Calculated properties

Compound, Space group, System, Method, Calculated energy band gap [eV], experimental value
Ni2Cu2Al3, "I4mm, No. 107", +1.2% biaxial strain in the (001) plane, r2SCAN+rVV10, 0.00, -
Pd8Ag, I4/mmm, +3.6% biaxial strain in the (001) plane, PBEsol, 0.00, -
Mo2N, "P42/mnm, No. 136", on the lattice of V2N, PBEsol, 0.00, "unstrained Mo2N (phase not stated): band gap = 0 eV (a metal, no gap)"
V2CSb, "P63/mmc, No. 194", +4.5% biaxial strain in the (0001) plane, HISS+SOC, 0.00, -
Mg2ZrHfN4, "P2/m, No. 10", -, r2SCAN, 1.52, -
MnPd8, I4/mmm, -, PBEsol, 0.00, -
marcasite RhN2, -, -, PBEsol+DMFT, 0.00, -
C8H16N2O8S2, "P-1, No. 2", -1% uniaxial strain along [001], LDA, 3.07, -
Pb2TiSnO6, "Pmm2, No. 25", -, HSE06, 3.39, -
In8P7Sb, "P-4m2, No. 115", -, GW (G₀W₀@HSE06), 1.08, -
C6GeSi5, P3m1, -, PBEsol, 0.00, -
Mg2Y6N, "Fm-3m, No. 225", -, r2SCAN+SOC, 0.00, -
Cs5KSb2, "P-6m2, No. 187", -, HSE06, 0.51, -
In5Ga3As8, Pmm2, Pmm2 order with 38% unlike pairs, revPBE0, 1.17, -
GaBP2, "R3m, No. 160", -, revTPSS, 0.32, -
K2CAs2, I4/mmm, -, HSE06, 1.88, -
C3HFTe3, "P21/c, No. 14", at 4 GPa, rVV10, 0.00, -
Ta3Mo5, "Imm2, No. 44", at 8 GPa, HSE12s, 0.00, -
Hf3RhCo4Ir4, "P2/m, No. 10", -, HSE06, 0.00, -
Cd4S3Te, "C2/c, No. 15", -, MVS, 0.56, -
Hf3Zr2SSe9, "P3m1, No. 156", -, r2SCAN+D3(BJ), 0.65, -
AgAlSnTe4, I-4, -, MS2, 0.89, -
Mg2Zn6S5Se3, P3m1, -, SCAN, 2.03, -
MgCoNi3O8, "R-3m, No. 166", -3% biaxial strain in the (11-20) plane, r2SCAN+rVV10, 0.00, -